Within transition-state theory on ωB97M-V//r²SCAN+rVV10, the etch step (*O)SiF3 + *Si-F → *O-*Si + SiF4(g) (SiF4 leaving, with a neighbour's F; once the site has reacted with 2 HF) on (101) surface of α-cristobalite SiO₂ with 4.9 F/nm² (1.63 nm² cell) (remark: r2SCAN+rVV10 missed its lab check on barriers; a lower path may exist) is found to have a log10 of the barrier-crossing rate constant in s⁻¹ at 25 °C of -38.6, a log10 of the barrier-crossing rate constant in s⁻¹ at 250 °C of -16.9 and a log10 of the barrier-crossing rate constant in s⁻¹ at 600 °C of -5.4. The etch step *AuF2 + *F → AuF3(g) (the Au is an adatom, and takes F from the terrace) on Au(111) whose terrace holds 3.4 F atoms per nm² (1.16 nm² cell) was studied in transition-state theory on r²SCAN+rVV10 (remark: not checked against measurements; a higher saddle may lie on the way; the products lie above the transition state), where its log10 of the barrier-crossing rate constant in s⁻¹ at 25 °C equals -2.3, its log10 of the barrier-crossing rate constant in s⁻¹ at 250 °C equals 3.8 and its log10 of the barrier-crossing rate constant in s⁻¹ at 600 °C equals 7.1. Within transition-state theory on RPBE//r²SCAN+rVV10, the reaction SiH3* + H* → SiH2* + H2(g) (elimination from an adsorbed fragment; the group's H leaves with the other site's H) at two bonded surface atoms (Si-SiH3 and Si-H) on hydrogen-passivated silicon (110) surface outside the reaction site (1.25 nm² cell) (remark: not checked against measurements) is found to have a log₁₀ of the first-order rate constant for barrier crossing at 400 °C, in s⁻¹ of -5.4, a log₁₀ of the first-order rate constant for barrier crossing at 600 °C, in s⁻¹ of -1.2, a log₁₀ of the first-order rate constant for barrier crossing at 800 °C, in s⁻¹ of 1.5 and a log₁₀ of the first-order rate constant for barrier crossing at 1000 °C, in s⁻¹ of 3.3. Within transition-state theory on RPBE//r²SCAN+rVV10, the reaction SiHCl(g) → SiHCl* (addition to dangling bonds; the Si atom bridges the two sites) at the two atoms of one dimer (bare Ge and bare Ge) on otherwise H-passivated Si(001)-2×1 surface (2.36 nm² cell) (remark: r2SCAN+rVV10 missed its lab check on barriers; a barrierless path may exist) is found to have a log10[k(400 °C)/s⁻¹], starting from the adsorbed state of 11.5, a log10[k(600 °C)/s⁻¹], starting from the adsorbed state of 11.7, a log10[k(800 °C)/s⁻¹], starting from the adsorbed state of 11.9 and a log10[k(1000 °C)/s⁻¹], starting from the adsorbed state of 12.0. Within transition-state theory on HSE06-D3(BJ)//r²SCAN+rVV10, the reaction O-H* + Hf(NMe2)4 → O-Hf(NMe2)3* + HNMe2 (first ligand exchange) on 4H-SiC(0001), with one OH on each top Si atom (0.98 nm² cell) (remark: r2SCAN+rVV10 missed its lab check on barriers; a barrierless path may exist; a lower path may exist; on the hexagonally stacked one of this polytype's two terraces) is found to have a log10[k(100 °C)/s⁻¹], starting from the adsorbed state of 10.8, a log10[k(200 °C)/s⁻¹], starting from the adsorbed state of 11.2, a log10[k(300 °C)/s⁻¹], starting from the adsorbed state of 11.5 and a log10[k(400 °C)/s⁻¹], starting from the adsorbed state of 11.7. Within transition-state theory on rev-vdW-DF2//r²SCAN+rVV10, the etch step (*N)2SnF2 + HCl(g) → (*N)SnClF2 + *NH (HCl breaking the Sn-N back bond; once the site has reacted with 1 HF; Sn in place of the reacting Si atom; the site also has a dative bond to *NH2) on β-Si₃N₄(0001) (NH₂: 6.0 nm⁻², NH: 6.0 nm⁻²) (1.50 nm² cell) (remark: r2SCAN+rVV10 missed its lab check on barriers; a higher saddle may lie on the way; a lower adsorbed state, with the proton already passed, may exist; a proton is already shared or passed in the adsorbed state) is found to have a log base 10 of the per-second reaction rate constant of the adsorbed species at 25 °C of -34.4, a log base 10 of the per-second reaction rate constant of the adsorbed species at 250 °C of -14.3 and a log base 10 of the per-second reaction rate constant of the adsorbed species at 600 °C of -3.5. The reaction Cl* + H* → HCl(g) (recombinative desorption) at the two atoms of one dimer (Ge-Cl and Ge-H) on Ge(001)-2×1, otherwise covered with H, at −1.5% in-plane strain (2.48 nm² cell) was studied in transition-state theory on r²SCAN+rVV10 (remark: this method missed its lab check on barriers; the products lie above the transition state), where its log₁₀ of the first-order rate constant for barrier crossing at 300 °C, in s⁻¹ equals -2.2, its log₁₀ of the first-order rate constant for barrier crossing at 400 °C, in s⁻¹ equals 0.1 and its log₁₀ of the first-order rate constant for barrier crossing at 500 °C, in s⁻¹ equals 1.8. Within transition-state theory on RPBE//r²SCAN+rVV10, the reaction CH3* + H* → CH4(g) (recombinative desorption) at two bonded surface atoms (Ga-CH3 and N-H) on otherwise bare GaN(101̄0) surface under +3.0% biaxial strain (1.40 nm² cell) (remark: r2SCAN+rVV10 missed its lab check on barriers) is found to have a log₁₀ of the first-order rate constant for barrier crossing at 700 °C, in s⁻¹ of 1.9, a log₁₀ of the first-order rate constant for barrier crossing at 900 °C, in s⁻¹ of 3.9 and a log₁₀ of the first-order rate constant for barrier crossing at 1100 °C, in s⁻¹ of 5.3. The reaction PH3(g) → PH2* + H* (dissociative adsorption) at the two atoms of one dimer (bare Si and bare Si) on clean Si(001)-2×1, with one P atom just under the site (2.36 nm² cell) was studied in transition-state theory on HSE06-D3(BJ)//r²SCAN+rVV10 (remark: r2SCAN+rVV10 missed its lab check on barriers; its electronic state is in doubt; the adsorbed state is at another site), where its log10[k(400 °C)/s⁻¹], starting from the adsorbed state equals 7.3, its log10[k(600 °C)/s⁻¹], starting from the adsorbed state equals 8.4, its log10[k(800 °C)/s⁻¹], starting from the adsorbed state equals 9.1 and its log10[k(1000 °C)/s⁻¹], starting from the adsorbed state equals 9.6.